DFT results

At the DFT-r2SCAN level, a (210)-oriented surface of HfAs₂ (Pnma, orthorhombic) shows a r2SCAN molecular adsorption energy of CH₄ of -0.29 eV.